DFT results

chromium diboride (10-13) in P63/mmc, #194, without spin polarization / DFT-r2SCAN / workfunction 4.08 eV; vs experiment: CrB2 (P6/mmm): work function = 3.36 eV (thermionic constant term, thermionic emission)
CaGaC3 in P63/mmc, #194 / DFT-r2SCAN / 300 K resistivity of 8-nm-wide square nanowires from r2SCAN, corrected for spin-orbit interaction where applicable 21.8 μΩ·cm / Drude relaxation time at room temperature (r2SCAN, with any spin-orbit correction) 27.6 fs / ρph(77 K) from Ziman's formula (r2SCAN, with any SOC correction) 1.57 μΩ·cm / unscreened free-carrier plasma energy (r2SCAN meta-GGA, any SOC correction included) 3.86 eV / d ln ρe-ph/dT at room temperature (r2SCAN, SOC-corrected where applicable) 0.446 % per K / ratio of worst-direction to best-direction resistivity in r2SCAN, after any SOC correction 11.53